{"compound": "hydroxylated monoclinic HfO2 (001) with a bridging OH density of 7.6 nm⁻²", "system": "reaction O-H* + AlEt3 → O-AlEt2* + C2H6 (first ligand exchange), simulation cell of area 1.06 nm²", "method": "r2SCAN+rVV10", "top of the slab's occupied states referenced to vacuum after the step once any gaseous product has left [eV]": -6.03, "E_LUMO − E_vac of the slab after reaction, with any gaseous byproduct removed [eV]": -2.29, "outward dipole of the supercell after the reaction and removal of any gaseous by-product, minus that of the pre-reaction surface [e Å]": 0.02}
{"compound": "bixbyite In2O3", "space_group": "Ia-3", "system": "Co on In's site, charge -1, spin 3/2, on the In site with 6 O at a mean 2.19 Å, about C2 symmetry, nucleus: O with 1 Co at 2.09 Å and 3 In at 2.16 to 2.19 Å, 2.09 Å from the atom with the most spin, mean of 2 alike", "method": "PBEsol on HSE06 geometries", "Fermi contact hyperfine coupling a_iso of ¹⁷O [MHz]": -14.7, "electron–nuclear dipolar coupling constant T for ¹⁷O (A∥ = A_iso + 2T) [MHz]": -2.76, "¹⁷O quadrupole coupling constant [MHz]": 1.33, "Voronoi atomic spin population ρ [electrons]": 0.069}
{"compound": "cubic yttrium sesquioxide", "system": "Ge–H defect pair (Ge_Y–H_i), charge +2, C1 symmetry, local vibrational mode: the 3rd highest of 3 found about its light atoms, a bend or wag of H across its bond to O", "method": "r²SCAN", "fractional contribution of the defect's hydrogen atom to the kinetic energy of the mode": 0.94, "normalized kinetic energy distribution (KED) weight in the mode for a neighboring O atom 0.99 Å away from the defect's H": 0.04, "angular deviation from ⟨110⟩ of the motion of the hydrogen atom in the defect [degrees]": 4}
{"compound": "amorphous SiO2 surface carrying 4.1 × 10¹⁴ OH/cm²", "system": "band of the Hf-N stretch of N bonded to two C and Hf (mixed with the N-C stretch of CH2 bonded to C and N; the 2nd highest in wavenumber of 3 such; one mode per cell) at the reacting site after the step O-H* + Hf(NEtMe)4 → O-Hf(NEtMe)3* + HNEtMe, simulation cell of 1.5 nm²", "method": "r2SCAN+rVV10", "remark": "not checked against measurements; one small patch, and a learned potential made the glass; the product may have lower forms", "IR band intensity per simulation cell (electric field along the surface normal) [km/mol]": 0.8}
{"compound": "gas-phase ion-pair formation e⁻ + AcOnBu → CH3CH2CH2CH2OCO⁺ + CH3⁻ + e⁻", "system": "parent molecule: butyl acetate", "method": "CCSD(T)//ωB97X-D3(BJ)", "remark": "not checked against measurements", "reaction threshold energy from thermochemistry at 0 K [eV]": 10.81}
{"compound": "amorphous In-Ga-Zn-O (In:Ga:Zn = 3:2:1)", "system": "In atom (bonded to 4 O; to 5 O without the defect; 3.29 Å from the defect) at interstitial H (charge -1; as H on metal; nearest metals Zn at 1.7 Å, In at 2.0 Å, Ga at 3.0 Å, In at 3.3 Å and Zn at 3.4 Å)", "method": "HSE06 on r2SCAN geometries", "remark": "such values missed their lab check, which had only other elements; a learned potential made the glass; usually not the lowest form at this charge; includes a lasting rearrangement of the glass", "quadrupole coupling constant C_Q of ¹¹⁵In [MHz]": 312}
{"compound": "amorphous Ga-Zn oxide (Ga:Zn = 1:1)", "system": "O atom (bonded to 1 Ga and 3 Zn; 2.81 Å from the defect) at an O vacancy with one H 4.0 Å away (charge -1; as H on metal; the missing O was bonded to 2 Ga and 2 Zn; the metals nearest to the vacant site are Ga at 1.3 Å, Zn at 1.8 Å, Zn at 2.1 Å, Zn at 3.2 Å and Zn at 3.4 Å)", "method": "r²SCAN", "remark": "such values missed their lab check; a learned potential made the glass; metals trap two of the electrons", "electric quadrupole coupling constant C_Q of the O-17 nucleus [MHz]": 2.57, "asymmetry parameter of the nuclear quadrupole interaction": 0.37}
{"compound": "aluminium nitride", "system": "Zr–H defect pair (Zr_Al–H_i), charge +1, spin 1/2, about Cs symmetry, nucleus: Al with 4 N at 1.88 to 1.90 Å, 4.06 Å from the atom with the most spin", "method": "PBEsol on HSE06 geometries", "remark": "this charge is never the stable one; the isotropic part lacks core polarization", "²⁷Al isotropic hyperfine coupling constant [MHz]": 22.0, "axial part b of the aluminum-27 hyperfine interaction (A∥ = A_iso + 2b) [MHz]": 2.23}
{"compound": "the reaction Ir(hfac)(CO)2(g) + NH3(g) → Ir(s) + 2 CF3CHO(g) + HCN(g) + 2 CO(g) + 1/2 H2(g)", "system": "hfac: hexafluoroacetylacetonate", "method": "ωB97M-V with measured sublimation enthalpies", "remark": "this method missed its lab check", "reaction enthalpy at 298 K [eV]": 3.01}
{"compound": "cubic diamond (carbon)", "system": "As–H defect pair (As_C–H_i), net spin moment: 0 μB for charge +2, 1 μB for charge +1", "method": "r²SCAN", "remark": "the pair isn't bound at some charges; this method missed its lab check", "trap level E_t − E_v (2+/1+) [eV]": 0.09, "trap depth E_c − E_t (2+/1+) [eV]": 4.27}
{"compound": "elemental rhodium", "space_group": "Fm-3m", "system": "kink on the close-packed B-type step (triangular microfacet) on the (111) surface, 10-fold coordinated Rh site (neighbors within 3.20 Å) on vicinal (17 19 9) with 7.7 Å wide terraces and a kink–kink distance of 12.0 Å, no reconstruction", "method": "GGA-PBEsol", "displacement Δz from the ideal bulk site along the outward normal of the vicinal surface [angstrom]": 0.03, "average change from bulk in the lengths of bonds to neighboring atoms [%]": -0.1, "centre of the occupied d band (ε_d − E_F) [eV]": -2.72}
{"compound": "fluorinated α-Al2O3(0001), with 10.2 F per nm²", "system": "reaction Al* + F* + SiI4(g) → AlI* + SiFI3(g) at a top Al atom (originally bonded to 3 F and 3 O), in a rebuilt form of the surface, 1.37 nm² cell", "method": "rev-vdW-DF2//r2SCAN+rVV10", "remark": "not checked against measurements; the surface has many rebuilt forms, and lower ones may exist", "reaction energy of the ligand uptake step [eV]": -0.49}